| Compound | Space group | Case | Theory | Remark | Result |
|---|---|---|---|---|---|
| SiSn | P-3m1 | under uniaxial strain of +2% in the [11-20] direction, other dimensions fixed | GW (G0W0@r2SCAN) | doubtful | calculated direct gap E<sub>g</sub>,dir 0.552 eV |
| NpPd<sub>2</sub>Si<sub>2</sub> | I4/mmm | under biaxial strain of +1.2% in the (110) plane | HSE06 | not the ground state | volume per atom 17.6 Å^3/atom |
| Hf<sub>6</sub>ZrTiN<sub>2</sub> | I4/mmm | - | PBEsol+DMFT | - | max. long-lived d moment (PM state) 0.417 μ_B; maximum instantaneous local moment of a d shell 1.676 μ_B; quasiparticle mass enhancement 1.110 |
| CoNiAl<sub>3</sub> | Imm2 | under biaxial strain of +1% in the (100) plane | r2SCAN | - | unit-cell edge length a 2.743 Å; unit-cell parameter b 3.688 Å; c 12.90 Å; mass per unit volume 5.056 g/cm³; mean nearest-neighbor separation 2.414 Å; shortest Co–neighbor distance in the first coordination shell 2.410 Å |